First-principles data

With r²SCAN+U, we obtain for Nd4Cu2O7 (C2/m) a lattice thermal conductivity along the a axis at 300 K from the Boltzmann transport equation with r2SCAN+U of 1.65 W/mK, a κ_lat,b (300 K, BTE, r²SCAN+U) of 3.32 W/mK, a κL along c at 300 K (r2SCAN+U, phonon BTE) of 2.87 W/mK, a largest principal value of the r2SCAN+U BTE lattice thermal conductivity tensor at 300 K of 3.32 W/mK, a Λ50 (r2SCAN+U phonon BTE, 300 K) of 3.5 nm and a directionally averaged isotopically pure lattice thermal conductivity κ_lat at 300 K from the Boltzmann transport equation with r²SCAN+U of 2.55 W/mK.
With linear response in r²SCAN, we obtain for Ag2Ca (Imma, No. 74) a r2SCAN electron-phonon coupling constant λ including any spin-orbit correction of 0.19.